hexagonal HfAu2 in P6/mmm by DFT-PBEsol → heat of formation -0.50 eV per atom